Relaxed structures from a DFT study of these cases:
- an O vacancy with added NH near the interface of amorphous HfO2 on amorphous In2O3
- an O vacancy near the interface of amorphous HfO2 on amorphous In2O3

They can include metastable forms and reference structures, such as a clean host or a free molecule. Learned potentials proposed many of the starting structures, and made any amorphous part.

A periodic cell (HHf40In52NO157, charge +6), relaxed in HSE06:
251
Lattice="11 0 0 0 11 0 0 0 26.2338" pbc="T T T"
O 6.075 9.641 0.05
Hf 5.361 5.638 0.15
O 3.563 6.511 0.291
Hf 7.598 8.182 0.312
O 9.523 7.253 0.369
O 0.991 0.838 0.524
O 10.832 4.508 0.482
In 9.749 0.185 0.74
O 7.678 0.898 0.805
In 1.616 5.633 0.829
O 2.583 3.677 0.919
O 2.772 9.84 1.128
In 0.674 2.81 1.317
In 5.645 0.402 1.39
O 6.033 7.376 1.461
In 3.837 8.156 1.525
O 3.717 1.362 1.552
O 8.624 9.386 1.685
O 9.84 1.949 1.945
In 10.718 8.352 1.91
In 7.883 2.896 2.022
O 5.368 4.768 1.96
O 1.673 7.438 2.088
In 2.088 0.238 2.507
O 6.038 2.114 2.617
In 4.153 3.155 2.636
O 0.965 4.931 2.857
O 0.186 10.182 2.999
O 8.089 4.765 3.059
O 1.262 2.026 3.244
O 5.517 10.287 3.205
In 6.112 6.158 3.342
In 7.393 9.421 3.328
In 10.035 5.339 3.508
O 4.205 7.488 3.507
O 10.194 7.415 3.732
In 2.23 6.514 3.87
In 10.192 1.594 4.01
O 8.175 2.152 4.099
O 3.432 4.574 4.096
O 7.277 7.622 4.175
O 2.578 10.635 4.52
In 6.222 1.077 4.575
O 4.232 2.086 4.607
In 1.591 3.631 4.582
O 10.456 3.569 4.801
In 4.122 9.142 4.878
O 7.82 10.62 4.901
In 0.691 9.638 4.991
In 7.931 3.893 5.207
O 6.186 5.205 5.286
O 2.151 8.133 5.292
In 8.909 7.557 5.476
O 1.319 5.608 5.57
O 10.651 0.522 5.693
O 9.136 5.534 5.654
In 4.669 3.791 5.782
In 3.145 0.941 6.139
O 5.003 10.763 6.101
O 6.56 2.579 6.178
O 1.758 2.6 6.413
O 10.258 8.925 6.402
O 4.536 8.01 6.633
In 8.931 10.599 6.623
In 10.765 4.806 6.763
In 2.584 6.791 6.955
O 7.529 7.89 7.01
In 5.898 6.407 7.118
O 4.079 5.266 7.187
O 4.16 2.391 7.441
In 0.296 1.607 7.583
O 1.812 10.947 7.648
O 9.856 3.168 7.744
In 5.644 9.456 7.85
In 5.993 1.486 7.873
O 7.337 10.839 7.947
O 1.454 5.032 8.11
O 10.039 0.117 8.409
O 9.829 6.048 8.405
In 2.881 3.644 8.472
O 7.175 5.168 8.54
O 1.567 7.749 8.477
In 0.41 9.44 8.523
O 4.632 0.001 8.947
In 8.186 7.296 8.889
O 5.899 7.681 8.962
In 9.004 4.24 9.303
O 1.516 2.161 9.397
In 0.596 6.206 9.526
In 2.681 0.369 9.63
O 9.643 8.774 9.591
O 6.511 2.228 9.719
O 4.026 4.275 10.029
In 8.588 10.719 9.974
In 6.057 4.263 10.075
O 6.676 9.94 10.465
O 1.381 9.957 10.463
O 10.672 4.555 10.558
In 5.579 0.682 10.88
O 7.986 7.161 10.989
In 5.844 7.936 10.989
O 9.72 1.338 11.114
In 0.456 2.69 11.159
O 7.953 4.105 11.198
O 3.622 1.016 11.408
O 0.646 7.027 11.415
O 5.799 5.788 11.546
In 9.746 8.12 11.637
O 3.758 7.422 11.718
In 3.743 5.26 11.857
In 2.025 8.582 11.862
O 1.962 4.121 12.012
O 8.864 9.962 12.085
In 8.343 2.459 12.426
O 6.821 1.033 12.486
In 7.672 5.742 12.565
In 0.204 5.278 12.682
In 10.466 0.049 12.817
O 1.075 1.407 12.912
O 5.977 8.709 12.934
In 3.074 2.281 12.997
O 10.291 3.444 13.009
O 4.657 3.567 13.033
O 9.506 6.665 13.224
O 0.123 9.051 13.178
In 7.273 10.234 13.423
O 3.091 9.093 13.61
O 3.881 5.851 14.04
Hf 4.594 7.806 14.048
O 9.231 1.336 14.093
O 7.315 3.508 14.164
O 6.569 6.107 14.296
O 0.775 6.331 14.469
O 1.577 3.693 14.581
O 3.659 1.063 14.678
Hf 0.084 2.458 14.709
Hf 5.443 4.282 14.704
In 2.221 10.515 14.735
Hf 10.36 7.819 14.829
O 8.542 8.98 14.989
O 6.879 0.286 15.28
O 0.46 0.419 15.282
Hf 2.332 5.392 15.344
Hf 7.92 2.191 15.612
O 5.694 8.264 15.615
O 9.7 3.518 15.733
O 1.006 8.742 15.671
O 3.701 3.923 15.911
O 9.185 6.496 16.098
O 3.296 7.212 16.11
O 5.892 2.608 16.22
Hf 7.084 6.985 16.183
Hf 4.835 0.647 16.306
O 3.506 9.993 16.436
O 5.759 5.455 16.555
H 4.133 7.005 16.551
Hf 8.092 10.115 16.642
O 9.091 0.903 16.806
O 0.957 2.247 16.944
Hf 9.313 4.78 17.223
Hf 2.169 8.645 17.181
Hf 0.007 0.472 17.315
O 1.812 5.136 17.334
O 10.042 9.574 17.28
Hf 2.659 3.189 17.471
O 7.99 3.266 17.467
O 7.435 8.437 17.628
O 6.179 10.821 17.618
O 3.517 1.241 17.821
Hf 6.237 4.085 17.919
O 0.627 7.44 18.107
O 7.618 5.692 18.199
O 1.513 10.263 18.33
O 4.456 3.438 18.506
O 10.547 4.511 18.736
O 3.447 7.622 18.737
Hf 10.177 8.621 19.093
Hf 6.493 9.578 19.133
O 8.413 10.229 19.121
O 10.653 1.357 19.218
Hf 1.048 5.817 19.233
N 3.234 6.501 19.246
Hf 3.02 0.131 19.51
O 2.085 3.641 19.486
O 4.192 5.808 19.493
O 5.946 7.821 19.808
O 9.112 7.166 19.892
O 4.514 9.977 19.898
O 6.283 4.333 20.083
Hf 0.199 3.053 20.219
Hf 7.21 6.315 20.239
Hf 9.167 0.569 20.428
Hf 4.228 3.587 20.481
O 10.561 9.91 20.522
O 0.572 7.491 20.604
O 7.281 1.553 20.681
O 3.801 1.578 20.765
O 0.336 4.954 21.104
O 6.681 9.961 21.233
O 1.986 10.666 21.235
O 9.565 2.514 21.317
O 8.509 5.116 21.366
Hf 4.937 8.414 21.645
Hf 5.738 0.757 21.785
Hf 7.546 3.416 21.812
O 3.246 4.606 21.843
O 5.636 6.534 21.807
O 1.132 2.431 21.922
Hf 9.941 6.556 21.899
Hf 1.014 8.996 21.923
O 7.93 7.576 22.033
O 5.457 2.826 22.14
O 3.033 8.043 22.236
O 9.204 0.117 22.37
O 4.263 10.696 22.67
Hf 2.502 1.032 22.827
O 10.098 8.531 22.752
Hf 8.059 9.494 22.883
Hf 1.393 4.444 22.964
O 0.656 6.423 23.152
O 6.637 4.659 23.27
Hf 10.201 1.729 23.368
O 5.972 8.682 23.421
O 6.73 0.252 23.539
O 8.241 2.626 23.504
Hf 4.531 4.414 23.544
Hf 6.862 6.607 23.565
O 3.057 2.788 23.735
O 0.826 0.508 23.765
O 9.163 6.222 23.917
O 10.812 3.605 23.961
O 1.263 8.916 23.979
O 2.655 5.195 24.298
O 4.854 6.33 24.283
Hf 2.711 7.247 24.31
Hf 5.014 10.266 24.65
O 8.359 8.798 24.728
O 3.172 0.44 24.798
Hf 10.458 7.845 24.806
O 9.363 1.013 25.06
O 3.551 8.914 25.125
Hf 7.431 1.744 25.181
In 9.39 4.658 25.296
O 4.974 3.873 25.444
O 5.457 1.162 25.565
O 7.084 6.405 25.598
O 1.139 7.078 25.636
Hf 1.744 10.219 25.591
In 3.562 2.309 25.833
O 7.902 3.492 26.157
O 10.847 9.499 26.181

A periodic cell (HHf40In52NO157, charge +5, net moment 1 μB), relaxed in HSE06:
251
Lattice="11 0 0 0 11 0 0 0 26.2338" pbc="T T T"
O 5.942 9.464 0.052
Hf 5.339 5.57 0.174
O 9.515 7.177 0.312
Hf 7.627 8.076 0.28
O 10.881 4.494 0.417
O 3.647 6.576 0.395
O 0.973 0.791 0.538
In 9.78 0.153 0.743
O 7.685 0.804 0.783
In 1.649 5.652 0.83
O 2.614 3.669 0.906
O 2.748 9.735 1.092
In 5.65 0.337 1.342
In 0.687 2.813 1.32
O 3.73 1.32 1.526
O 6.184 7.237 1.525
In 4.196 8.313 1.519
O 8.588 9.312 1.674
O 9.827 1.949 1.935
In 10.668 8.316 1.896
In 7.862 2.853 2.04
O 5.415 4.646 1.96
O 1.514 7.357 2.113
In 2.069 0.169 2.451
O 6.051 1.97 2.646
In 4.152 3.079 2.654
O 0.931 4.839 2.846
O 5.358 9.945 2.935
O 0.139 10.171 2.973
O 8.076 4.715 3.094
O 1.282 1.988 3.227
In 7.32 9.318 3.295
In 6.146 6.046 3.379
In 10.027 5.335 3.534
O 4.191 7.408 3.481
O 10.048 7.411 3.714
In 2.244 6.489 3.831
In 10.209 1.582 3.984
O 8.174 2.114 4.14
O 3.43 4.518 4.099
O 7.147 7.597 4.285
O 2.556 10.61 4.494
O 4.284 2.055 4.638
In 1.552 3.621 4.576
In 6.256 1.1 4.653
O 10.41 3.55 4.806
In 4.082 9.072 4.849
O 7.695 10.541 4.894
In 0.654 9.621 4.968
In 7.986 3.846 5.283
O 6.202 5.144 5.345
O 2.123 8.113 5.266
In 8.836 7.554 5.508
O 1.297 5.599 5.551
O 10.603 0.507 5.674
O 9.131 5.541 5.672
In 4.647 3.785 5.815
In 3.124 0.919 6.126
O 4.974 10.707 6.064
O 6.585 2.549 6.254
O 1.747 2.571 6.365
O 10.199 8.934 6.364
In 8.882 10.598 6.614
O 4.501 7.981 6.654
In 10.746 4.87 6.817
In 2.555 6.79 6.953
O 7.496 7.906 7.071
O 4.067 5.268 7.22
In 5.896 6.412 7.175
O 4.121 2.399 7.47
In 0.281 1.651 7.565
O 9.821 3.207 7.712
O 1.817 10.988 7.655
In 5.602 9.472 7.817
In 5.967 1.545 7.971
O 7.319 10.867 8.028
O 1.45 5.069 8.131
O 10.031 0.152 8.36
O 1.475 7.776 8.409
In 2.906 3.709 8.549
O 9.766 6.046 8.462
In 0.381 9.489 8.546
O 7.139 5.239 8.616
O 4.661 0.033 9.015
In 8.145 7.331 8.994
O 5.919 7.816 9.056
O 1.493 2.23 9.393
In 8.992 4.141 9.395
In 0.555 6.265 9.539
In 2.671 0.444 9.636
O 9.593 8.852 9.606
O 6.446 2.362 9.782
In 8.596 10.902 9.967
O 4.006 4.353 10.127
In 6.029 4.419 10.19
O 1.375 10.028 10.428
O 10.666 4.638 10.588
O 9.426 1.856 10.7
O 6.667 10.076 10.869
In 5.519 0.847 10.964
In 0.384 2.759 11.149
O 7.912 7.381 11.116
In 5.684 8.037 11.106
O 7.904 4.317 11.28
O 3.599 7.459 11.272
O 3.554 1.179 11.429
O 0.583 7.137 11.407
O 5.752 5.923 11.693
In 9.74 8.262 11.691
In 2.032 8.646 11.818
In 3.681 5.447 11.928
O 9.057 10.248 11.992
O 1.926 4.26 12.081
In 8.318 2.597 12.4
O 6.764 1.215 12.56
In 0.158 5.415 12.713
In 7.658 5.95 12.659
O 0.954 1.514 12.84
In 2.988 2.421 13.048
O 10.26 3.576 13.043
O 4.539 3.766 13.141
In 7.233 10.276 13.148
In 10.487 0.002 13.233
O 5.861 8.693 13.161
O 9.522 6.797 13.287
O 0.203 9.054 13.26
O 3.148 9.179 13.5
O 9.199 1.464 14.042
O 7.25 3.514 14.205
O 3.894 6.219 14.191
O 6.715 6.068 14.516
O 1.599 3.763 14.648
O 0.761 6.373 14.56
Hf 4.571 8.171 14.587
O 3.557 1.143 14.728
Hf 0.073 2.565 14.672
O 8.696 9.215 14.677
Hf 5.461 4.358 14.77
In 2.238 10.481 14.761
Hf 10.461 7.975 14.974
O 6.798 0.302 15.199
O 0.439 0.447 15.18
Hf 2.353 5.493 15.411
Hf 7.877 2.167 15.584
O 9.686 3.523 15.741
O 1.267 8.719 15.68
O 3.703 3.99 15.933
O 6.147 8.434 15.861
O 3.791 9.755 16.087
Hf 4.873 0.627 16.246
O 9.254 6.503 16.213
O 5.868 2.597 16.267
Hf 7.184 6.846 16.365
Hf 8.021 10.025 16.422
O 3.482 7.117 16.532
O 9.035 0.796 16.623
O 5.703 5.448 16.697
O 0.927 2.202 16.913
H 4.226 6.602 16.89
O 10.094 9.402 16.868
Hf 10.935 0.468 17.267
Hf 9.35 4.721 17.259
Hf 2.656 3.127 17.436
O 1.812 5.108 17.382
Hf 2.263 8.622 17.393
O 8.008 3.205 17.477
O 6.168 10.687 17.571
O 3.591 1.119 17.79
O 7.844 8.351 17.754
Hf 6.243 3.993 17.964
O 1.535 10.423 18.071
O 7.636 5.614 18.207
O 0.686 7.466 18.168
O 4.404 3.447 18.523
O 10.564 4.471 18.779
Hf 9.906 8.549 18.782
O 8.591 10.358 18.77
O 4.179 6.075 19.02
Hf 6.698 9.601 19.11
O 10.576 1.306 19.163
O 3.252 8.824 19.196
Hf 1.057 5.759 19.289
O 2.069 3.569 19.466
Hf 3.102 10.835 19.481
N 3.373 6.48 19.71
O 6.008 7.838 19.682
O 9.167 7.043 19.852
O 6.218 4.311 20.07
Hf 0.197 2.941 20.208
Hf 7.22 6.264 20.247
O 10.494 9.687 20.307
O 5.022 10.264 20.253
Hf 9.11 0.462 20.43
Hf 4.189 3.357 20.497
O 7.284 1.618 20.587
O 3.731 1.447 20.73
O 0.65 7.254 20.717
O 7.379 10.134 21.012
O 0.336 4.818 21.139
O 1.97 10.585 21.184
O 9.579 2.391 21.327
O 8.527 5 21.277
Hf 4.748 8.251 21.421
Hf 5.816 0.61 21.673
O 5.58 6.478 21.664
Hf 7.538 3.347 21.794
O 3.278 4.556 21.758
Hf 0.953 8.91 21.797
O 1.131 2.346 21.915
Hf 9.945 6.43 21.871
O 7.923 7.457 21.967
O 5.461 2.687 22.119
O 2.951 7.95 22.221
O 9.418 0.003 22.375
O 10.084 8.42 22.697
O 4.26 10.819 22.714
Hf 2.526 0.985 22.805
Hf 8.155 9.429 22.799
Hf 1.389 4.353 22.974
O 5.888 8.701 23.086
O 6.596 4.673 23.169
O 0.576 6.285 23.242
Hf 10.247 1.65 23.353
O 6.813 0.115 23.475
O 8.249 2.592 23.497
Hf 4.527 4.388 23.5
Hf 6.797 6.63 23.528
O 3.034 2.772 23.696
O 0.873 0.475 23.809
O 9.113 6.131 23.885
O 1.213 8.86 23.898
O 10.832 3.527 23.968
O 4.822 6.331 24.218
Hf 2.702 7.229 24.249
O 2.679 5.17 24.26
O 8.234 8.631 24.638
Hf 5.009 10.236 24.566
O 3.176 0.419 24.843
Hf 10.478 7.726 24.751
O 9.38 0.947 25.045
O 3.531 8.911 24.996
Hf 7.466 1.67 25.152
In 9.393 4.581 25.266
O 4.972 3.837 25.4
O 5.499 1.086 25.516
Hf 1.73 10.144 25.542
O 7.019 6.336 25.553
O 1.187 7.092 25.624
In 3.564 2.276 25.813
O 10.812 9.441 26.136
O 7.913 3.411 26.161

A periodic cell (HHf40In52NO157, charge +5, net moment 1 μB), relaxed in HSE06:
251
Lattice="11 0 0 0 11 0 0 0 26.2338" pbc="T T T"
Hf 5.327 5.594 0.131
O 3.541 6.486 0.258
O 9.499 7.198 0.343
Hf 7.571 8.118 0.291
O 0.952 0.778 0.523
O 10.795 4.47 0.485
In 9.741 0.131 0.733
O 7.667 0.838 0.788
In 1.59 5.593 0.831
O 2.561 3.642 0.879
O 2.75 9.799 1.087
In 5.634 0.352 1.349
In 0.655 2.759 1.282
O 6.017 7.321 1.448
O 3.712 1.331 1.521
In 3.801 8.118 1.518
O 8.599 9.335 1.667
O 9.819 1.907 1.935
O 5.33 4.732 1.943
In 10.702 8.312 1.877
In 7.865 2.85 2.002
O 1.664 7.405 2.086
In 2.068 0.195 2.471
O 6.021 2.071 2.588
In 4.135 3.107 2.636
O 0.951 4.918 2.856
O 8.057 4.726 3.047
O 0.169 10.142 2.979
O 1.26 2.002 3.214
O 5.514 10.261 3.185
In 6.107 6.113 3.332
In 7.391 9.398 3.324
In 10.006 5.314 3.491
O 4.188 7.457 3.499
O 10.154 7.387 3.698
In 2.212 6.486 3.877
In 10.181 1.569 3.996
O 8.15 2.109 4.09
O 3.41 4.534 4.098
O 7.24 7.6 4.176
O 2.567 10.613 4.503
In 6.216 1.054 4.568
O 4.249 2.059 4.613
In 1.546 3.614 4.573
O 10.411 3.545 4.763
In 4.102 9.109 4.873
O 7.777 10.572 4.939
In 0.672 9.617 4.98
In 7.938 3.857 5.209
O 6.182 5.179 5.29
O 2.14 8.109 5.29
In 8.877 7.542 5.474
O 9.124 5.52 5.64
O 1.296 5.584 5.582
O 10.64 0.505 5.681
In 4.654 3.782 5.788
In 3.131 0.93 6.134
O 4.978 10.73 6.106
O 6.559 2.554 6.188
O 1.75 2.575 6.374
O 10.227 8.908 6.362
O 4.531 7.987 6.645
In 8.927 10.578 6.642
In 10.735 4.854 6.813
In 2.571 6.776 6.97
O 7.528 7.879 7.035
In 5.918 6.406 7.146
O 4.086 5.265 7.207
O 4.138 2.397 7.455
In 0.306 1.633 7.584
O 9.85 3.181 7.72
O 1.84 10.97 7.675
In 5.626 9.482 7.815
In 5.992 1.534 7.918
O 7.346 10.865 8.023
O 1.459 5.053 8.141
O 10.072 0.126 8.386
O 9.794 6.018 8.45
O 1.518 7.758 8.444
In 2.911 3.688 8.526
O 7.162 5.232 8.589
In 0.428 9.47 8.591
O 4.691 0.033 9.016
In 8.185 7.307 8.959
O 5.947 7.81 9.023
O 1.525 2.204 9.404
In 9.011 4.101 9.4
In 0.569 6.246 9.552
O 9.631 8.821 9.609
In 2.704 0.414 9.654
O 6.48 2.361 9.731
In 8.622 10.901 9.972
O 4.028 4.326 10.097
In 6.053 4.406 10.155
O 1.434 9.985 10.479
O 10.67 4.634 10.601
O 9.45 1.869 10.684
O 6.74 10.109 10.829
In 5.569 0.86 10.938
O 7.936 7.338 11.081
In 5.752 8.019 11.052
In 0.417 2.759 11.15
O 7.913 4.303 11.271
O 3.598 1.111 11.443
O 0.611 7.116 11.431
O 3.667 7.441 11.389
O 5.763 5.889 11.677
In 9.751 8.238 11.691
In 3.692 5.366 11.904
In 2.073 8.608 11.897
O 9.109 10.239 12.003
O 1.93 4.217 12.071
In 8.362 2.608 12.4
O 6.795 1.246 12.556
In 0.163 5.398 12.727
In 7.651 5.926 12.663
O 0.97 1.509 12.841
In 3.008 2.339 13.053
O 4.578 3.649 13.106
O 10.267 3.562 13.053
O 5.992 8.693 13.052
In 7.288 10.324 13.163
In 10.538 10.988 13.246
O 9.5 6.784 13.288
O 0.234 9.03 13.289
O 3.23 9.006 13.646
O 9.206 1.453 14.047
O 3.871 6.006 14.14
O 7.279 3.637 14.239
O 6.505 6.234 14.44
Hf 4.787 7.874 14.373
O 1.58 3.765 14.642
O 0.737 6.368 14.575
O 3.581 1.065 14.721
Hf 0.083 2.545 14.694
O 8.678 9.215 14.705
Hf 5.397 4.341 14.752
In 2.292 10.382 14.822
Hf 10.447 7.976 14.999
O 6.808 0.325 15.204
O 0.482 0.42 15.184
Hf 2.319 5.478 15.431
Hf 7.871 2.2 15.574
O 9.695 3.532 15.744
O 1.231 8.702 15.74
O 6.013 8.415 15.848
O 3.678 3.954 15.939
O 9.198 6.498 16.172
Hf 4.848 0.625 16.303
O 5.863 2.613 16.264
Hf 7.157 6.883 16.373
O 3.465 7.129 16.443
O 3.65 9.912 16.419
Hf 8.036 10.082 16.446
O 9.048 0.839 16.631
O 5.712 5.447 16.659
H 4.206 6.653 16.848
O 0.917 2.205 16.898
O 10.075 9.42 16.887
Hf 10.947 0.466 17.275
Hf 9.335 4.732 17.252
O 1.814 5.116 17.408
Hf 2.309 8.647 17.411
Hf 2.645 3.119 17.465
O 8.004 3.221 17.476
O 6.192 10.713 17.576
O 7.794 8.373 17.717
O 3.58 1.2 17.858
Hf 6.236 4.016 17.955
O 7.614 5.643 18.198
O 0.646 7.457 18.178
O 1.486 10.415 18.156
O 4.391 3.534 18.529
O 10.552 4.481 18.773
Hf 9.93 8.565 18.811
O 8.586 10.357 18.777
O 4.161 6.115 18.992
Hf 6.69 9.605 19.119
O 10.557 1.319 19.163
Hf 1.038 5.782 19.287
O 3.213 8.802 19.277
O 2.057 3.527 19.481
Hf 3.078 10.838 19.502
N 3.354 6.482 19.703
O 5.995 7.846 19.687
O 9.137 7.072 19.848
O 6.228 4.317 20.072
Hf 0.179 2.951 20.205
O 5.015 10.28 20.237
Hf 7.203 6.271 20.256
O 10.485 9.704 20.338
Hf 9.102 0.468 20.436
Hf 4.178 3.355 20.491
O 7.275 1.62 20.585
O 0.625 7.273 20.726
O 3.712 1.448 20.759
O 7.369 10.135 21.018
O 0.326 4.829 21.134
O 1.959 10.588 21.207
O 9.565 2.398 21.332
O 8.528 5.009 21.271
Hf 4.723 8.26 21.43
Hf 5.806 0.616 21.673
O 3.274 4.559 21.739
O 5.565 6.489 21.671
Hf 7.537 3.355 21.788
Hf 0.952 8.91 21.824
O 1.102 2.349 21.928
Hf 9.934 6.442 21.875
O 7.917 7.463 21.973
O 5.46 2.696 22.116
O 2.941 7.949 22.257
O 9.402 0.016 22.384
O 10.077 8.431 22.711
O 4.256 10.802 22.708
Hf 2.528 0.991 22.799
Hf 8.144 9.439 22.81
Hf 1.375 4.357 22.961
O 5.886 8.706 23.096
O 6.599 4.685 23.162
O 0.558 6.283 23.241
Hf 10.239 1.66 23.353
O 6.806 0.129 23.473
O 8.249 2.606 23.5
Hf 4.527 4.396 23.479
Hf 6.801 6.641 23.536
O 3.039 2.776 23.681
O 0.867 0.469 23.81
O 9.101 6.132 23.889
O 1.205 8.845 23.93
O 10.837 3.531 23.995
O 2.679 5.171 24.223
O 4.832 6.335 24.224
Hf 2.683 7.217 24.296
O 8.242 8.619 24.643
Hf 5.004 10.237 24.575
O 3.171 0.423 24.825
Hf 10.441 7.728 24.768
O 9.367 0.939 25.041
Hf 7.448 1.664 25.14
O 3.531 8.9 25.052
In 9.368 4.577 25.259
O 4.963 3.851 25.384
O 5.475 1.114 25.506
Hf 1.706 10.182 25.519
O 7.034 6.348 25.566
O 1.13 7.045 25.646
In 3.572 2.282 25.798
O 7.887 3.416 26.137
O 10.813 9.438 26.142
O 6.068 9.577 26.219

A periodic cell (HHf40In52NO157, charge +4, net moment 2 μB), relaxed in HSE06:
251
Lattice="11 0 0 0 11 0 0 0 26.2338" pbc="T T T"
Hf 5.345 5.529 0.19
O 5.78 9.447 0.174
O 9.479 7.178 0.292
Hf 7.614 8.055 0.276
O 10.877 4.487 0.378
O 3.645 6.505 0.419
O 0.949 0.786 0.548
In 9.761 0.173 0.711
O 7.668 0.793 0.753
In 1.637 5.635 0.782
O 2.614 3.65 0.927
O 2.691 9.71 1.102
In 0.669 2.826 1.344
In 5.645 0.344 1.359
In 4.167 8.291 1.377
O 3.713 1.292 1.541
O 6.218 7.206 1.526
O 8.583 9.319 1.656
O 9.814 1.947 1.93
In 10.654 8.327 1.892
In 7.859 2.87 2.024
O 5.417 4.66 1.985
O 1.462 7.305 2.099
In 2.051 0.166 2.458
O 6.035 2.037 2.593
In 4.136 3.088 2.646
O 0.904 4.788 2.824
O 0.14 10.155 3.004
O 8.088 4.726 3.093
O 1.261 1.973 3.245
O 5.528 10.224 3.191
In 7.41 9.344 3.334
In 6.197 6.059 3.372
O 4.194 7.519 3.391
In 10.04 5.346 3.552
O 9.999 7.424 3.7
In 2.283 6.498 3.801
In 10.189 1.555 3.99
O 8.155 2.089 4.095
O 3.417 4.55 4.092
O 7.127 7.628 4.317
O 2.577 10.611 4.502
In 6.234 1.034 4.583
O 4.269 2.067 4.618
In 1.538 3.624 4.574
O 10.383 3.53 4.817
In 4.133 9.103 4.835
O 7.793 10.546 4.942
In 0.684 9.62 4.991
O 2.16 8.103 5.249
In 7.991 3.819 5.26
O 6.213 5.146 5.334
O 1.262 5.612 5.515
In 8.842 7.559 5.527
O 10.639 0.508 5.692
O 9.122 5.539 5.668
In 4.665 3.779 5.798
In 3.135 0.93 6.128
O 4.99 10.734 6.113
O 6.583 2.523 6.207
O 1.76 2.586 6.367
O 10.238 8.916 6.385
O 4.531 7.989 6.634
In 8.925 10.588 6.655
In 10.737 4.867 6.817
In 2.558 6.784 6.929
O 7.514 7.907 7.094
O 4.073 5.272 7.195
In 5.909 6.412 7.17
O 4.138 2.408 7.463
In 0.304 1.65 7.571
O 9.833 3.193 7.712
O 1.839 10.989 7.661
In 5.62 9.467 7.831
In 5.983 1.53 7.937
O 1.459 5.068 8.109
O 7.347 10.862 8.061
O 10.068 0.147 8.388
O 1.5 7.765 8.405
In 2.921 3.714 8.542
O 9.778 6.029 8.466
O 7.15 5.242 8.609
In 0.409 9.477 8.567
O 4.682 0.034 9.025
In 8.158 7.311 9.011
O 5.924 7.811 9.068
O 1.515 2.232 9.395
In 9.012 4.101 9.41
In 0.571 6.255 9.536
In 2.692 0.445 9.644
O 9.613 8.837 9.614
O 6.458 2.369 9.748
In 8.613 10.902 9.977
O 4.021 4.368 10.115
In 6.045 4.421 10.184
O 1.412 10.015 10.436
O 10.687 4.634 10.587
O 9.433 1.891 10.671
O 6.682 10.073 10.885
In 5.545 0.859 10.951
O 7.923 7.379 11.13
In 5.696 8.031 11.122
In 0.41 2.76 11.159
O 7.917 4.322 11.276
O 3.614 7.446 11.275
O 3.579 1.188 11.427
O 0.599 7.134 11.405
O 5.77 5.912 11.703
In 9.757 8.255 11.705
In 2.054 8.634 11.839
In 3.7 5.436 11.94
O 9.09 10.252 11.988
O 1.942 4.26 12.069
In 8.349 2.61 12.403
O 6.799 1.225 12.539
In 0.182 5.415 12.722
In 7.674 5.944 12.677
O 0.963 1.503 12.839
O 10.286 3.576 13.046
In 3 2.406 13.063
O 4.549 3.755 13.149
In 7.248 10.281 13.143
O 5.88 8.689 13.172
O 9.542 6.79 13.293
O 0.243 9.04 13.28
In 10.503 10.979 13.267
O 3.174 9.144 13.521
O 9.225 1.467 14.035
O 7.284 3.534 14.193
O 3.92 6.207 14.215
O 6.723 6.079 14.529
O 1.63 3.751 14.625
O 0.785 6.369 14.565
Hf 4.609 8.152 14.616
O 3.571 1.106 14.711
Hf 0.103 2.554 14.682
O 8.749 9.233 14.657
Hf 5.477 4.356 14.778
In 2.26 10.434 14.796
Hf 10.499 7.973 15.005
O 6.821 0.289 15.171
O 0.463 0.426 15.183
Hf 2.369 5.479 15.436
Hf 7.897 2.165 15.57
O 9.712 3.515 15.743
O 1.312 8.694 15.735
O 6.205 8.441 15.863
O 3.72 3.979 15.951
O 3.841 9.72 16.09
Hf 4.886 0.614 16.233
O 5.89 2.586 16.218
O 9.273 6.495 16.219
Hf 7.207 6.832 16.391
Hf 8.042 10.016 16.407
O 9.053 0.793 16.604
O 3.504 7.085 16.59
O 5.729 5.424 16.698
O 0.952 2.183 16.89
O 10.106 9.396 16.862
H 4.196 6.572 17.039
Hf 10.947 0.462 17.276
Hf 9.372 4.708 17.27
O 1.771 5.061 17.358
Hf 2.671 3.112 17.454
O 8.017 3.194 17.467
Hf 2.305 8.591 17.472
O 6.199 10.707 17.556
O 3.563 1.056 17.739
O 7.874 8.358 17.753
Hf 6.248 3.967 17.961
O 1.519 10.402 18.096
O 7.657 5.605 18.211
O 0.679 7.49 18.17
O 4.481 3.235 18.493
O 10.582 4.455 18.783
Hf 9.911 8.566 18.797
O 8.605 10.377 18.755
Hf 6.707 9.618 19.098
O 10.576 1.331 19.155
O 4.141 5.649 19.317
Hf 1.085 5.816 19.31
O 3.285 8.91 19.263
O 2.101 3.493 19.466
Hf 3.098 10.903 19.487
N 3.163 6.296 19.618
O 5.985 7.842 19.592
O 9.116 7.09 19.86
O 6.259 4.283 20.064
Hf 0.201 2.97 20.197
Hf 7.181 6.276 20.229
O 5.033 10.305 20.244
O 10.474 9.734 20.319
Hf 9.098 0.492 20.425
Hf 4.202 3.448 20.463
O 7.274 1.641 20.598
O 3.77 1.499 20.721
O 0.563 7.318 20.703
O 7.384 10.157 20.988
O 0.342 4.85 21.139
O 1.943 10.642 21.195
O 9.575 2.412 21.319
O 8.518 5.027 21.267
Hf 4.636 8.226 21.251
O 5.534 6.503 21.603
Hf 5.778 0.651 21.655
Hf 7.517 3.381 21.785
O 3.236 4.508 21.836
Hf 0.908 8.967 21.79
O 1.108 2.375 21.939
Hf 9.912 6.461 21.859
O 7.878 7.474 21.961
O 5.446 2.731 22.128
O 2.877 7.976 22.168
O 9.39 0.027 22.374
O 10.039 8.45 22.717
O 4.231 10.903 22.734
Hf 2.49 1.018 22.817
Hf 8.109 9.456 22.777
Hf 1.371 4.367 22.978
O 5.772 8.732 22.987
O 6.559 4.729 23.145
O 0.593 6.333 23.226
Hf 10.225 1.677 23.336
O 6.786 0.118 23.472
O 8.219 2.62 23.495
Hf 4.498 4.371 23.512
Hf 6.691 6.702 23.494
O 0.842 0.5 23.824
O 3.01 2.763 23.763
O 9.133 6.164 23.89
O 1.182 8.892 23.882
O 10.79 3.554 23.952
O 4.744 6.347 24.167
Hf 2.657 7.224 24.164
O 2.628 5.165 24.309
Hf 4.962 10.226 24.532
O 8.067 8.645 24.619
Hf 10.472 7.717 24.734
O 3.147 0.388 24.863
O 9.351 0.966 25.028
O 3.5 8.875 24.991
Hf 7.433 1.674 25.133
In 9.363 4.584 25.241
O 4.97 3.817 25.413
O 5.477 1.062 25.508
O 6.962 6.35 25.513
Hf 1.696 10.131 25.542
O 1.183 7.126 25.613
In 3.549 2.248 25.828
O 10.769 9.44 26.129
O 7.886 3.425 26.154
